Relaxed structures from a DFT study of a free-standing (101) film of 6 cation layers cut from tetragonal (P42/nmc) Hf0.5Zr0.5O2; indexed on a 3.6 × 3.6 × 5.2 Å cell, Hf and Zr in alternate planes, with 2 H2O taken up on each face, doped with 1 Sr for Hf and 1 O vacancy per 45 Å² cell

They can include metastable forms, forms that only their symmetry keeps from distorting, and reference structures, such as a clean host or a free molecule. Many lattices were held, and may come from another functional. Learned potentials proposed many of the starting structures, and made any amorphous part.

A film (8 H, 11 Hf, 51 O, 1 Sr and 12 Zr atoms), relaxed in r2SCAN+rVV10:
83
Lattice="7.1594 0 0 3.5797 6.2971 0 0 0 34.2" pbc="T T F"
H 1.863 2.321 7.001
H 5.445 2.32 7.001
O 1.86 1.441 7.384
O 5.441 1.44 7.384
H 0.07 0.068 7.635
H 3.65 0.067 7.634
O 3.651 6.175 8.582
O 7.23 6.175 8.582
O 5.442 3.635 8.99
O 9.022 3.635 8.99
Zr 1.862 1.348 9.386
Zr 5.442 1.348 9.386
Hf 3.652 4.371 9.686
Hf 7.232 4.371 9.688
O 3.652 2.148 10.09
O 7.232 2.148 10.089
O 5.441 5.791 10.46
O 9.018 5.791 10.461
O 3.65 4.29 11.68
O 7.229 4.289 11.681
O 1.862 1.633 12.007
O 5.441 1.633 12.007
Zr 5.442 5.649 12.521
Zr 9.021 5.649 12.521
Hf 3.652 2.426 12.609
Hf 7.231 2.424 12.614
O 3.651 0.178 13.149
O 7.231 0.18 13.136
O 5.439 3.774 13.459
O 9.018 3.774 13.459
O 3.65 2.301 14.639
O 7.229 2.299 14.646
O 5.436 5.919 14.947
O 9.022 5.92 14.947
Zr 5.435 3.617 15.511
Zr 9.021 3.616 15.511
Hf 3.649 0.44 15.551
Hf 7.23 0.437 15.555
O 3.649 4.462 16.127
O 7.228 4.479 16.099
O 1.868 1.74 16.416
O 5.429 1.74 16.416
O 3.646 0.287 17.613
O 7.23 0.286 17.589
O 5.454 3.89 17.9
O 9.002 3.887 17.897
Zr 1.861 1.59 18.475
Zr 5.436 1.592 18.474
Hf 3.647 4.711 18.523
Hf 7.229 4.722 18.473
O 3.648 2.476 19.006
O 7.228 2.418 19.125
O 5.384 6.005 19.377
O 9.069 6.006 19.369
O 7.237 4.59 20.492
O 3.635 4.525 20.606
O 1.909 1.861 20.847
O 5.386 1.854 20.842
Hf 7.227 2.694 21.413
Zr 5.441 5.874 21.421
Zr 9.009 5.865 21.413
Hf 3.651 2.675 21.503
O 7.225 0.476 21.917
O 3.648 0.392 22.114
O 5.59 3.973 22.286
O 8.851 3.974 22.316
O 7.201 2.481 23.538
O 3.653 2.765 23.52
O 5.151 5.883 23.989
O 9.306 5.888 24.019
Zr 5.469 3.844 24.323
Zr 8.996 3.853 24.352
Hf 7.234 0.756 24.596
Sr 3.645 0.617 24.719
O 7.228 4.487 25.194
O 1.696 2.011 25.532
O 5.609 2.007 25.571
O 3.67 4.102 25.593
H 3.711 4.899 26.18
H 1.529 1.969 26.478
H 5.749 2.242 26.491
O 0.172 0.178 26.619
H 6.572 0.248 27.199

A film (8 H, 11 Hf, 51 O, 1 Sr and 12 Zr atoms), relaxed in r2SCAN+rVV10:
83
Lattice="7.1594 0 0 3.5797 6.2971 0 0 0 33.8" pbc="T T F"
H 1.837 2.289 6.984
H 5.42 2.289 6.983
O 1.847 1.41 7.369
O 5.428 1.409 7.368
H 0.048 0.037 7.62
H 3.628 0.036 7.619
O 3.632 6.145 8.568
O 7.212 6.145 8.567
O 5.418 3.605 8.976
O 8.998 3.605 8.976
Zr 1.839 1.318 9.371
Zr 5.419 1.318 9.37
Hf 3.627 4.341 9.672
Hf 7.207 4.341 9.674
O 3.629 2.119 10.074
O 7.208 2.119 10.074
O 5.424 5.763 10.447
O 9 5.763 10.447
O 3.631 4.261 11.665
O 7.211 4.26 11.667
O 1.839 1.606 11.994
O 5.417 1.606 11.995
Zr 5.419 5.622 12.507
Zr 8.998 5.622 12.507
Hf 3.628 2.399 12.597
Hf 7.208 2.397 12.602
O 3.628 0.151 13.136
O 7.208 0.154 13.122
O 5.42 3.75 13.447
O 9.001 3.75 13.447
O 3.63 2.277 14.627
O 7.21 2.275 14.634
O 5.415 5.897 14.936
O 9.003 5.897 14.936
Hf 3.629 0.417 15.539
Hf 7.209 0.414 15.544
Zr 5.416 3.595 15.498
Zr 9.003 3.594 15.498
O 3.63 4.439 16.119
O 7.209 4.457 16.084
O 1.849 1.719 16.405
O 5.41 1.719 16.405
O 3.629 0.266 17.603
O 7.209 0.266 17.576
O 5.437 3.868 17.887
O 8.98 3.868 17.887
Zr 1.842 1.571 18.464
Zr 5.416 1.571 18.464
Hf 3.629 4.69 18.512
Hf 7.209 4.702 18.461
O 3.629 2.462 18.984
O 7.208 2.395 19.122
O 5.361 5.985 19.361
O 9.056 5.985 19.361
O 7.208 4.576 20.477
O 3.629 4.503 20.604
O 1.901 1.84 20.832
O 5.356 1.84 20.831
Hf 7.208 2.668 21.401
Zr 5.423 5.85 21.403
Zr 8.992 5.85 21.404
Hf 3.628 2.658 21.501
O 7.208 0.47 21.867
O 3.628 0.374 22.114
O 5.598 3.95 22.29
O 8.818 3.95 22.29
O 3.628 2.777 23.519
O 7.209 2.456 23.551
O 5.102 5.852 23.984
O 9.313 5.852 23.983
Zr 5.463 3.831 24.325
Zr 8.951 3.83 24.325
Hf 7.207 0.731 24.623
Sr 3.628 0.585 24.682
O 7.207 4.485 25.171
O 1.76 2.037 25.557
O 5.495 2.038 25.556
O 3.627 4.199 25.66
H 3.628 3.455 26.272
H 1.432 1.889 26.454
H 5.823 1.888 26.453
O 7.205 0.451 26.642
H 3.625 5.797 26.817

A film (8 H, 11 Hf, 51 O, 1 Sr and 12 Zr atoms), relaxed in r2SCAN+rVV10:
83
Lattice="7.1594 0 0 3.5797 6.2971 0 0 0 33.8" pbc="T T F"
H 1.852 2.332 6.981
H 5.432 2.331 6.983
O 1.855 1.452 7.366
O 5.433 1.452 7.368
H 0.06 0.079 7.618
H 3.641 0.079 7.618
O 3.643 6.188 8.566
O 7.221 6.188 8.567
O 5.433 3.647 8.975
O 9.015 3.647 8.974
Zr 1.854 1.36 9.368
Zr 5.434 1.36 9.37
Hf 3.644 4.385 9.672
Hf 7.225 4.383 9.672
O 3.643 2.161 10.076
O 7.224 2.161 10.07
O 5.432 5.804 10.445
O 9.01 5.804 10.445
O 3.641 4.303 11.666
O 7.222 4.302 11.665
O 1.854 1.646 11.994
O 5.434 1.646 11.992
Zr 5.434 5.662 12.506
Zr 9.013 5.66 12.507
Hf 3.644 2.439 12.59
Hf 7.223 2.438 12.603
O 3.643 0.192 13.134
O 7.222 0.194 13.122
O 5.435 3.787 13.443
O 9.007 3.787 13.446
O 3.643 2.317 14.622
O 7.221 2.312 14.636
O 5.43 5.934 14.93
O 9.013 5.934 14.93
Hf 7.221 0.447 15.538
Hf 3.643 0.458 15.531
Zr 5.425 3.627 15.496
Zr 9.015 3.627 15.5
O 3.642 4.478 16.106
O 7.22 4.494 16.087
O 1.868 1.75 16.403
O 5.414 1.752 16.402
O 3.648 0.303 17.604
O 7.214 0.301 17.57
O 5.446 3.896 17.877
O 8.997 3.905 17.878
Hf 7.219 4.733 18.436
Zr 1.859 1.59 18.467
Zr 5.423 1.592 18.466
Hf 3.647 4.728 18.513
O 3.637 2.494 18.997
O 7.223 2.435 19.102
O 5.363 6.014 19.355
O 9.079 6.004 19.368
O 7.181 4.621 20.46
O 3.693 4.548 20.596
O 1.895 1.82 20.823
O 5.379 1.85 20.819
Hf 7.221 2.733 21.335
Zr 5.432 5.831 21.421
Zr 9.001 5.877 21.419
Hf 3.624 2.685 21.489
O 7.211 0.48 22.03
O 3.638 0.374 22.116
O 8.892 3.966 22.176
O 5.601 3.932 22.295
O 7.354 2.56 23.437
O 3.585 2.763 23.5
O 9.298 5.768 23.945
O 5.103 5.773 24.076
Zr 8.973 3.781 24.259
Hf 7.18 0.777 24.364
Zr 5.546 3.709 24.372
Sr 3.644 0.56 24.709
O 7.263 4.437 25.21
O 5.649 1.892 25.313
O 1.66 1.952 25.512
O 3.642 4.021 25.755
H 1.266 2.043 26.384
H 3.643 3.278 26.367
H 3.577 5.341 26.4
O 7.183 0.067 26.526
H 6.325 0.397 26.819

A film (8 H, 11 Hf, 51 O, 1 Sr and 12 Zr atoms), relaxed in r2SCAN+rVV10:
83
Lattice="7.1594 0 0 3.5797 6.2971 0 0 0 34.2" pbc="T T F"
H 1.724 2.398 7.02
H 5.321 2.448 7.017
O 1.722 1.527 7.425
O 5.322 1.56 7.383
H 3.491 0.166 7.651
H 7.135 0.173 7.66
O 7.124 6.279 8.598
O 10.663 6.276 8.606
O 5.316 3.744 9.002
O 8.881 3.733 9.023
Zr 5.308 1.447 9.38
Zr 1.728 1.458 9.431
Hf 3.52 4.467 9.704
Hf 7.098 4.482 9.715
O 7.087 2.247 10.132
O 3.527 2.256 10.085
O 5.326 5.895 10.48
O 8.887 5.898 10.485
O 3.541 4.389 11.693
O 7.107 4.395 11.711
O 5.287 1.73 12.045
O 1.742 1.751 12.018
Zr 5.297 5.738 12.54
Zr 8.88 5.771 12.544
Hf 7.087 2.515 12.612
Hf 3.517 2.545 12.662
O 7.099 0.295 13.122
O 3.498 0.274 13.2
O 5.315 3.877 13.491
O 8.935 3.891 13.478
O 7.129 2.397 14.644
O 3.568 2.405 14.693
O 5.254 6 14.969
O 8.905 6.079 14.971
Hf 3.471 0.509 15.546
Zr 8.854 3.7 15.51
Hf 7.091 0.578 15.613
Zr 5.29 3.749 15.564
O 7.104 4.61 16.03
O 3.46 4.565 16.193
O 1.752 1.818 16.403
O 5.429 1.894 16.504
O 3.525 0.391 17.598
O 7.234 0.385 17.696
O 8.79 3.877 17.88
O 5.321 4.252 17.897
Hf 3.406 4.748 18.444
Zr 5.298 1.517 18.513
Zr 1.708 1.747 18.486
Hf 7.089 4.867 18.622
O 3.585 2.603 19.027
O 7.007 2.556 19.108
O 8.918 5.926 19.241
O 2.062 0.112 19.678
O 3.795 4.696 20.526
O 5.262 1.75 20.737
O 7.021 4.629 20.721
O 1.736 2.589 20.751
Hf 3.611 2.773 21.33
Zr 6.985 2.643 21.358
Zr 5.361 5.738 21.558
Sr 8.935 5.79 21.626
O 7.397 0.672 22.231
O 3.223 0.827 22.382
O 5.354 3.735 22.362
O 2.852 3.917 23.005
O 7.539 2.916 23.46
O 5.324 1.441 23.909
O 5.246 5.732 24.046
Hf 7.382 0.951 24.309
Zr 5.776 3.724 24.374
Hf 3.552 0.609 24.46
Zr 9.213 3.786 24.714
O 7.5 4.968 24.859
O 2.021 1.758 25.089
O 9.991 5.761 25.451
O 4.07 3.426 25.578
O 6.768 2.441 25.866
H 9.277 6.209 25.966
H 4.134 2.589 26.112
O 4.366 0.967 26.431
H 6.123 2.05 26.475
H 3.849 0.666 27.183

A film (8 H, 11 Hf, 51 O, 1 Sr and 12 Zr atoms), relaxed in r2SCAN+rVV10:
83
Lattice="7.1594 0 0 3.5797 6.2971 0 0 0 34.1" pbc="T T F"
H 1.779 2.375 6.982
H 5.366 2.377 6.991
O 1.788 1.496 7.367
O 5.372 1.496 7.371
H 3.579 0.124 7.618
H 7.147 0.129 7.619
O 3.574 6.232 8.566
O 7.159 6.232 8.566
O 5.366 3.689 8.975
O 8.938 3.689 8.972
Zr 1.783 1.404 9.369
Zr 5.361 1.399 9.374
Hf 3.571 4.424 9.665
Hf 7.153 4.43 9.673
O 3.572 2.206 10.068
O 7.152 2.202 10.083
O 5.369 5.845 10.437
O 8.943 5.843 10.447
O 3.582 4.346 11.655
O 7.155 4.346 11.669
O 1.788 1.685 11.986
O 5.356 1.68 11.985
Zr 5.355 5.693 12.495
Zr 8.943 5.703 12.516
Hf 3.574 2.487 12.599
Hf 7.149 2.47 12.572
O 3.562 0.235 13.126
O 7.156 0.233 13.124
O 5.35 3.821 13.433
O 8.973 3.82 13.432
O 3.61 2.354 14.647
O 7.15 2.362 14.595
O 5.356 5.924 14.916
O 8.935 5.989 14.913
Hf 3.546 0.471 15.484
Zr 8.915 3.631 15.481
Zr 5.352 3.672 15.495
Hf 7.166 0.5 15.558
O 3.529 4.538 16.081
O 7.157 4.517 16.119
O 1.734 1.76 16.339
O 5.482 1.775 16.407
O 3.503 0.385 17.508
O 0.194 0.285 17.657
O 8.926 3.794 17.816
O 5.317 4.008 17.832
Zr 5.283 1.636 18.43
Hf 3.472 4.685 18.399
Hf 7.168 4.734 18.447
Zr 1.789 1.561 18.466
O 3.558 2.552 19.021
O 7.064 2.551 18.99
O 8.875 5.974 19.1
O 5.862 5.997 19.54
O 3.603 4.986 20.454
O 7.713 4.39 20.593
O 5.4 1.602 20.671
O 1.567 1.702 20.761
Zr 8.961 5.89 21.227
Hf 7.013 2.627 21.294
Sr 3.521 2.742 21.545
Zr 5.238 5.953 21.467
O 5.52 3.994 22.167
O 3.568 0.208 22.311
O 7.075 0.601 22.287
O 9.569 4.562 22.874
O 7.489 2.943 23.355
O 5.099 1.786 23.827
O 5.164 5.862 23.998
Zr 5.712 3.826 24.24
Hf 7.306 1.04 24.273
Hf 3.551 0.592 24.395
Zr 9.083 3.979 24.605
O 2.074 1.898 24.754
O 7.335 4.963 25.021
O 3.953 3.695 25.449
O 9.765 5.971 25.377
O 6.728 2.478 25.783
H 3.994 2.827 25.918
H 5.54 0.113 25.989
O 4.251 1.126 26.361
H 6.053 2.128 26.384
H 3.736 0.834 27.118

A film (8 H, 11 Hf, 51 O, 1 Sr and 12 Zr atoms), relaxed in r2SCAN+rVV10:
83
Lattice="7.1594 0 0 3.5797 6.2971 0 0 0 33.9" pbc="T T F"
H 1.707 2.346 6.994
H 5.3 2.4 6.989
O 1.714 1.477 7.401
O 5.309 1.512 7.353
H 3.465 0.118 7.626
H 7.119 0.124 7.632
O 7.108 6.229 8.573
O 10.645 6.228 8.578
O 5.298 3.695 8.973
O 8.867 3.683 8.998
Zr 5.292 1.398 9.35
Zr 1.713 1.409 9.408
Hf 3.504 4.42 9.678
Hf 7.081 4.431 9.686
O 3.513 2.206 10.065
O 7.07 2.199 10.1
O 5.305 5.844 10.453
O 8.871 5.85 10.457
O 3.52 4.342 11.669
O 7.087 4.346 11.682
O 1.722 1.701 11.988
O 5.275 1.68 12.021
Zr 5.281 5.688 12.515
Zr 8.864 5.721 12.515
Hf 3.501 2.493 12.628
Hf 7.072 2.47 12.591
O 7.083 0.243 13.107
O 3.482 0.227 13.166
O 8.906 3.837 13.448
O 5.296 3.83 13.466
O 7.1 2.352 14.622
O 3.546 2.357 14.66
O 5.247 5.95 14.944
O 8.882 6.02 14.941
Hf 3.461 0.467 15.52
Zr 5.274 3.696 15.54
Zr 8.839 3.655 15.48
Hf 7.075 0.521 15.579
O 7.089 4.555 16.032
O 3.444 4.516 16.156
O 1.727 1.773 16.369
O 5.391 1.83 16.469
O 3.49 0.347 17.571
O 7.212 0.331 17.657
O 8.788 3.826 17.861
O 5.296 4.177 17.871
Zr 1.691 1.697 18.448
Hf 3.394 4.707 18.432
Zr 5.278 1.476 18.486
Hf 7.074 4.811 18.572
O 3.564 2.544 19.014
O 6.991 2.499 19.071
O 8.89 5.888 19.212
O 2.003 0.037 19.621
O 3.748 4.644 20.506
O 5.248 1.702 20.728
O 1.715 2.497 20.734
O 7.001 4.578 20.665
Zr 6.967 2.602 21.331
Hf 3.591 2.72 21.312
Zr 5.339 5.725 21.507
Sr 8.897 5.728 21.614
O 7.35 0.598 22.245
O 3.197 0.772 22.347
O 5.35 3.739 22.32
O 2.862 3.834 22.994
O 7.522 2.846 23.405
O 5.27 1.528 23.947
O 5.19 5.714 24.127
Hf 7.355 0.94 24.308
Zr 5.749 3.709 24.323
Hf 3.53 0.599 24.478
O 7.519 4.951 24.587
Zr 9.169 3.754 24.68
O 2.003 1.761 25.063
O 9.929 5.777 25.489
O 4.058 3.554 25.661
O 6.835 2.539 25.833
H 9.189 6.213 26.008
H 3.989 4.431 26.08
O 4.179 0.591 26.438
H 6.288 2.272 26.579
H 4.052 1.418 26.911

A film (8 H, 11 Hf, 51 O, 1 Sr and 12 Zr atoms), relaxed in r2SCAN+rVV10:
83
Lattice="7.1594 0 0 3.5797 6.2971 0 0 0 34.1" pbc="T T F"
H 1.832 2.427 7.041
H 5.469 2.598 6.983
O 5.448 1.697 7.316
O 1.833 1.589 7.509
H 3.502 0.249 7.665
H 0.198 0.275 7.703
O 3.716 0.06 8.589
O 7.152 0.067 8.626
O 5.452 3.853 8.968
O 9.008 3.823 9.111
Zr 5.438 1.547 9.301
Zr 1.856 1.571 9.528
Hf 3.674 4.555 9.719
Hf 7.208 4.591 9.748
O 3.691 2.347 10.098
O 7.184 2.352 10.154
O 5.46 5.987 10.496
O 8.963 6.026 10.49
O 3.696 4.491 11.699
O 7.159 4.497 11.769
O 1.863 1.831 11.989
O 5.443 1.884 12.166
Zr 8.995 5.879 12.5
Zr 5.439 5.832 12.605
Hf 7.273 2.622 12.662
Hf 3.627 2.652 12.738
O 3.659 0.443 13.137
O 7.2 0.394 13.159
O 9.07 3.962 13.393
O 5.312 3.983 13.617
O 7.413 2.535 14.728
O 1.88 0.048 14.855
O 3.417 2.491 14.853
O 8.953 5.965 14.871
Hf 7.165 0.572 15.459
Zr 8.997 3.932 15.491
Hf 3.679 0.551 15.585
Zr 5.387 3.717 15.659
O 7.146 4.733 16.095
O 3.656 4.821 16.069
O 5.47 1.729 16.276
O 0.706 0.969 17.234
O 3.401 0.848 17.578
O 2.032 3.463 17.637
O 5.194 3.743 17.767
Zr 5.269 1.701 18.454
O 9.316 6.059 18.453
Hf 3.56 4.638 18.646
Sr 7.226 4.793 18.58
Zr 1.794 1.66 18.732
O 7.01 2.407 19.318
O 3.662 2.619 19.5
O 5.206 5.893 19.487
O 3.198 4.838 20.65
O 5.253 1.303 20.92
O 1.704 1.789 20.951
O 7.475 4.457 21.02
Hf 6.936 2.488 21.425
Zr 5.139 5.744 21.533
Hf 3.548 2.39 21.715
Zr 8.882 5.654 21.887
O 5.198 3.734 22.056
O 3.291 0.296 22.325
O 7.16 0.479 22.349
O 2.355 3.765 22.782
O 7.107 2.694 23.519
O 4.223 2.052 23.695
O 5.083 5.641 24.009
O 8.948 5.929 24.043
Zr 5.339 3.61 24.398
Hf 7.161 0.787 24.513
Hf 3.348 0.331 24.596
Zr 8.811 3.7 24.636
O 1.807 1.698 25.002
O 7.089 4.617 25.206
O 3.528 3.851 25.582
O 6.044 2.118 25.74
H 3.598 4.757 26.094
H 5.288 1.642 26.205
O 3.682 6.146 26.351
O 3.978 0.809 26.467
H 3.41 1.425 26.939
H 6.844 0.246 27.117

A film (8 H, 11 Hf, 51 O, 1 Sr and 12 Zr atoms), relaxed in r2SCAN+rVV10:
83
Lattice="7.1594 0 0 3.5797 6.2971 0 0 0 34" pbc="T T F"
H 5.414 2.436 7.01
H 1.857 2.467 6.995
O 1.852 1.582 7.368
O 5.421 1.561 7.406
H 3.657 0.205 7.644
H 7.193 0.196 7.632
O 0.072 0.011 8.58
O 3.619 0.011 8.591
O 5.423 3.763 9.015
O 9.014 3.766 8.977
Zr 1.849 1.478 9.367
Zr 5.43 1.479 9.411
Hf 3.63 4.512 9.698
Hf 7.227 4.497 9.685
O 3.631 2.279 10.108
O 7.226 2.28 10.087
O 5.409 5.922 10.463
O 9.016 5.924 10.462
O 3.592 4.425 11.697
O 7.252 4.426 11.668
O 5.431 1.735 12.004
O 1.846 1.761 12.018
Zr 5.427 5.8 12.508
Zr 9.008 5.766 12.55
Hf 3.646 2.545 12.583
Hf 7.214 2.561 12.63
O 3.624 0.297 13.187
O 7.231 0.313 13.165
O 5.457 3.91 13.38
O 8.948 3.882 13.492
O 3.698 2.45 14.595
O 7.122 2.422 14.67
O 9.016 6.061 14.922
O 5.42 5.969 14.982
Zr 5.42 3.747 15.425
Zr 9.002 3.722 15.535
Hf 7.223 0.544 15.587
Hf 3.65 0.569 15.572
O 3.617 4.612 16.11
O 7.229 4.616 16.15
O 1.895 1.806 16.265
O 5.303 1.852 16.363
O 6.982 0.423 17.697
O 5.417 3.901 17.71
O 3.894 0.341 17.823
O 9.02 4.123 17.982
Zr 5.333 1.822 18.381
Hf 7.142 4.702 18.526
Zr 3.703 4.799 18.478
Sr 1.868 1.662 18.594
O 6.958 2.674 19.237
O 3.828 2.856 19.459
O 5.584 5.682 19.515
O 3.262 5.418 20.376
O 7.746 4.541 20.632
O 5.326 1.386 20.76
O 1.737 1.818 21.039
Hf 6.995 2.624 21.305
Zr 5.108 5.92 21.485
Hf 3.634 2.41 21.582
Zr 8.942 5.786 21.757
O 5.285 3.862 21.907
O 3.417 0.297 22.203
O 7.112 0.66 22.328
O 2.53 3.949 22.584
O 7.221 2.907 23.379
O 4.338 2.136 23.543
O 5.146 5.784 23.849
O 9.019 6.023 23.992
Zr 5.409 3.753 24.242
Hf 7.232 0.955 24.414
Hf 3.432 0.444 24.482
Zr 8.89 3.868 24.458
O 1.897 1.845 24.832
O 7.138 4.74 25.096
O 3.607 3.979 25.419
O 6.104 2.262 25.605
H 3.687 4.884 25.934
H 5.341 1.788 26.069
O 3.807 6.27 26.228
O 4.048 0.959 26.347
H 3.47 1.574 26.808
H 6.96 0.339 27.005

A film (8 H, 11 Hf, 51 O, 1 Sr and 12 Zr atoms), relaxed in r2SCAN+rVV10:
83
Lattice="7.1594 0 0 3.5797 6.2971 0 0 0 34" pbc="T T F"
H 5.384 2.358 6.999
H 1.829 2.463 6.995
O 1.824 1.567 7.342
O 5.39 1.499 7.426
H 3.67 0.169 7.645
H 7.113 0.159 7.631
O 3.644 6.267 8.573
O 7.145 6.268 8.586
O 5.391 3.718 9.025
O 8.982 3.736 8.965
Zr 1.816 1.436 9.336
Zr 5.397 1.447 9.437
Hf 3.598 4.475 9.696
Hf 7.195 4.459 9.682
O 3.589 2.241 10.105
O 7.204 2.241 10.084
O 5.376 5.888 10.46
O 8.986 5.885 10.46
O 3.561 4.388 11.696
O 7.221 4.388 11.665
O 1.815 1.719 12.034
O 5.399 1.704 11.986
Zr 5.395 5.767 12.503
Hf 3.614 2.508 12.581
Hf 7.184 2.525 12.629
Zr 8.977 5.726 12.55
O 3.597 0.259 13.185
O 7.195 0.276 13.162
O 5.428 3.874 13.378
O 8.916 3.847 13.492
O 3.669 2.413 14.592
O 7.092 2.385 14.669
O 8.985 6.023 14.922
O 5.389 5.934 14.978
Zr 5.389 3.71 15.422
Zr 8.97 3.685 15.535
Hf 3.619 0.532 15.57
Hf 7.192 0.507 15.586
O 3.586 4.575 16.108
O 7.197 4.58 16.149
O 1.866 1.77 16.263
O 5.273 1.814 16.362
O 6.953 0.385 17.696
O 5.386 3.864 17.709
O 3.865 0.304 17.823
O 8.99 4.085 17.98
Zr 5.303 1.785 18.38
Hf 7.112 4.665 18.524
Zr 3.673 4.761 18.478
Sr 1.838 1.623 18.592
O 6.929 2.637 19.236
O 3.798 2.818 19.458
O 5.556 5.645 19.515
O 3.234 5.38 20.376
O 7.718 4.504 20.631
O 5.297 1.348 20.759
O 1.709 1.78 21.037
Hf 6.967 2.586 21.305
Zr 5.08 5.883 21.485
Hf 3.605 2.372 21.581
Zr 8.913 5.747 21.757
O 5.257 3.824 21.906
O 3.388 0.26 22.203
O 7.084 0.622 22.328
O 2.502 3.911 22.584
O 7.194 2.869 23.379
O 4.31 2.098 23.543
O 5.118 5.746 23.85
O 8.992 5.985 23.991
Zr 5.382 3.714 24.241
Hf 7.204 0.917 24.414
Hf 3.404 0.406 24.483
Zr 8.863 3.83 24.458
O 1.869 1.808 24.833
O 7.112 4.702 25.096
O 3.58 3.942 25.419
O 6.077 2.225 25.603
H 3.66 4.847 25.934
H 5.314 1.751 26.068
O 3.778 6.233 26.228
O 4.022 0.922 26.347
H 3.444 1.538 26.808
H 6.93 0.301 27.005
